Simulation summary

Q: What does PET-MAD-S 1.6 (machine-learned potential) give for hexagonal Ge2Mo3SiTi3 [P-62m, no. 189]?
A: The lowest optical phonon at the zone centre (negative if imaginary) is 122.7 cm⁻¹.